Calculated properties

We ran rev-vdW-DF2 on the band of the antisymmetric Si-C stretch of CH3 bonded to Si (mixed with the rock of CH3 bonded to Si; 2 modes per cell) at the reacting site after the step SiMe3(NMe2) → SiMe3* + NMe2* on bare (0001) surface of α-Al2O3 (1.4 nm² surface cell) (remark: other bonds also changed, which the equation doesn't show; the product may have lower forms) and found that its average length of the stretching bonds is 1.875 angstrom.

We ran r²SCAN+rVV10 on one H2 molecule in a-LaAlO3 (energetically preferred site in one glass model, centered 2.34 Å from the nearest atom of the unperturbed network, closest approach H–O at 2.10 Å, guest at rest) (remark: a learned potential made the glass) and found that its atoms-in-molecules (AIM) net molecular charge is -0.03 e, its bond length of the molecule is 0.760 angstrom, its maximum displacement magnitude among the glass matrix atoms is 0.21 angstrom and its ΔE_strain of the amorphous host is 0.06 eV.

We ran G0W0@ωB97X-D3(BJ)//ωB97X-D3(BJ) on gaseous ZnMe2(NCMe) (name: (acetonitrile)dimethylzinc) (remark: not checked against measurements) and found that its BE of occupied level 14 (levels counted from the highest, degeneracies grouped) is 21.0 eV, its BE of occupied level 15 (levels counted from the highest, degeneracies grouped) is 25.6 eV and its BE of occupied level 16 (levels counted from the highest, degeneracies grouped) is 29.2 eV.

When a C atom (bonded to 3 H and Al; C-Al 1.93 Å) of intact adsorbed AlMe2Cl on amorphous HfO2 with 6.7 F atoms/nm² (surface coverage 0.84 nm⁻²) is calculated with PBEsol ΔSCF on r²SCAN+rVV10 geometries (remark: its lab check passed, but had no case like this; one small patch, and a learned potential made the glass; the surface is metastable, as it has a lower form), the C 1s binding energy (referenced to the vacuum level of the adsorbate-free surface, calibrated to one measured line) is 288.35 eV.

When the band of the Hf-N stretch of N bonded to two C and Hf (mixed with the rock of CH3 bonded to N; one mode per cell) at the reacting site before the step N-Hf(NH2)(NMe2)2* + NH3 → N-Hf(NH2)2(NMe2)* + HNMe2 (earlier: Hf(NMe2)4 binds at N-H and loses NMe2 as HNMe2, then NH3 replaces the grafted group's NMe2 with NH2, releasing HNMe2) on (0001) surface of β-Si3N4 bearing 6.0 NH2 and 6.0 NH per square nanometer (1.5 nm² surface cell) is calculated with rev-vdW-DF2 (remark: not checked against measurements), the infrared intensity per cell for polarization perpendicular to the surface is 0.3 km/mol.

We ran DFT (PBEsol) on the band of the symmetric Mo-C stretch of CH2 bonded to two Mo and O (mixed with the skeletal bend at O bonded to C and two Mo; skeletal bend at Mo bonded to C and 10 Mo; one mode per cell) at the reacting site after the step OMe* → H2C=O* + H* (earlier: OMe is adsorbed alone) on adsorbate-free Mo(110) (1.1 nm² surface cell) (remark: such values missed their lab check in r2SCAN+rVV10; the product may have lower forms) and found that its harmonic frequency is 439 cm^-1.

We ran BEEF-vdW on rev-vdW-DF2 geometries on an ordered monolayer of the thiol C11H24S (R-SH → RS* + ½ H2, R = undecyl) on bare Ir(111) substrate (surface density 5.24 molecules per nm², 1 in each cell) (remark: not checked against measurements; a thicker slab probably binds a little more strongly) and found that its grafting energy per molecule from the vapour onto the ungrafted surface (favourable when negative) is -2.03 eV.

When Hg replacing Si (Hg(Si)) in α-quartz SiO2 (space group P3221) (charge -1, spin 1/2, about C2 symmetry, nucleus: Si with 4 O at 1.59 to 1.63 Å, 3.21 Å from the atom with the most spin, mean of 2 alike) is calculated with r²SCAN on HSE06 geometries (remark: the isotropic part lacks core polarization), the A_iso(²⁹Si) is 7.29 MHz and the ²⁹Si dipolar hyperfine coupling T (A∥ = a_iso + 2T) is -0.65 MHz.

We ran r²SCAN+rVV10//rev-vdW-DF2 on the elementary step N2O* → N2* + O* on the Ru(0001) surface precovered by 1.9 chd nm⁻² (1.59 nm² cell, chd: 1,3-cyclohexadiene) (remark: the same calculation in rev-vdW-DF2 missed its lab check on clean surfaces' barriers) and found that its forward barrier E_a,fwd, referenced to the adsorbed reactant is 0.33 eV, its reverse barrier referenced to the products adsorbed separately is 2.89 eV and its E_a,app (from the gas-phase reactant) is -1.50 eV.

When the S-As pair (S(Si)–As(Si)) in diamond cubic Si (charge 0, spin 1/2, about Cs symmetry, nucleus: As with 3 Si at 2.37 Å, part of the defect, 4.01 Å from the atom with the most spin) is calculated with DD-PBE0 on HSE06 geometries (remark: the cell is far too small for this state), the ⁷⁵As nuclear quadrupole coupling constant is -96.0 MHz and the spin density integrated over the atom's Voronoi cell is 0.007 electrons.

We ran G0W0@ωB97X-D3(BJ)//ωB97X-D3(BJ) on gaseous aniline (remark: not checked against measurements) and found that its BE of occupied level 14 (levels counted from the highest, degeneracies grouped) is 23.0 eV, its BE of occupied level 15 (levels counted from the highest, degeneracies grouped) is 23.4 eV, its BE of occupied level 16 (levels counted from the highest, degeneracies grouped) is 25.9 eV and its BE of occupied level 17 (levels counted from the highest, degeneracies grouped) is 28.5 eV.

When ordered Si-for-P substitution (1 per 8 P sites) in InP (space group F-43m) (F-43m In8P7Si cell, zero net charge, (111)[11-2] shear deformation with all other strains free to relax) is calculated with HSE06 on r²SCAN geometries (remark: on a coarse k-mesh that may miss the band edges), the band gap at the r2SCAN peak stress (highest occupied to lowest unoccupied level, zero if the solute adds carriers) is 0.00 eV.

We ran r²SCAN+rVV10 on a zero-bias MIM junction of FE HfO2(001) (Pca2_1) with Rh(110) on both sides (8 cation planes thick, fcc Rh strained to fit the film, abrupt single-domain model, polarization counted from cubic fluorite, polarized from bottom to top, with one O moved from the film's outermost layer into the electrode at the bottom interface, one per 79 Å², neutral cell, planes counted from the interface that the polarization points away from) (remark: not checked against measurements) and found that its cation ⟨q_Bader⟩ in cation layer 7 is 2.65 e and its cation ⟨q_Bader⟩ in cation layer 8 is 2.43 e.

When interstitial B at the Si-terminated CoSi2(111)/N-terminated WC-type TaN(0001) coincidence interface (0.86 nm² of interface per solute atom, surface cell ratio 7:12, relative rotation 10.9°, residual TaN strain -2.2% / -2.2%) is calculated with DFT (r2SCAN) (remark: not checked against measurements; an idealized interface, with no sites tried inside the TaN; it's nearly two separate defects in one place; a lower structure may exist; the clean interface may be only metastable; on the faces it's nearly two separate defects; the conductor would break within itself first; the fracture surfaces are metastable), the free-surface segregation energy from its most stable form, which pushes one Co off its site into an interstice, in bulk CoSi2 (negative if bound) (solute on the TaN fracture surface) is -2.88 eV.

When a Zn atom (neighbours O at 1.93, 2.01 and 2.06 Å; H at 1.89 Å; nearest metal In at 2.79 Å; 1.77 Å from the defect) at an O vacancy holding one H (charge 0; as H on metal; the missing O was bonded to 3 In and 1 Zn; nearest metals Zn at 1.8 Å, In at 1.9 Å, In at 2.3 Å, In at 2.3 Å and Ga at 3.5 Å) in amorphous InGaZnO4 is calculated with DFT (r2SCAN) (remark: not checked against measurements; a learned potential made the glass; it may ionize in a larger cell; the isotropic part lacks core polarization; this form is never the stable one in HSE06), the a_iso(⁶⁷Zn) is 108 MHz, the principal value of A(⁶⁷Zn) with the smallest magnitude is 101 MHz, the ⁶⁷Zn hyperfine tensor eigenvalue of second-largest magnitude is 104 MHz and the largest-magnitude principal value of the ⁶⁷Zn hyperfine tensor is 118 MHz.

When Sn replacing Y (Sn(Y)) in cubic Y2O3 (space group Ia-3) (charge -2, spin 1/2, on the Y site with 6 O at a mean 2.28 Å, about C3 symmetry, nucleus: O with 4 Y at 2.25 to 2.32 Å, 5.57 Å from the atom with the most spin, mean of 3 alike) is calculated with r²SCAN on HSE06 geometries (remark: this charge is never the stable one; in a test radical the isotropic part was over 25% off the all-electron value), the ¹⁷O isotropic hyperfine coupling constant is -2.42 MHz and the uniaxial hyperfine constant b of the oxygen-17 nucleus (A∥ = a + 2b) is -0.47 MHz.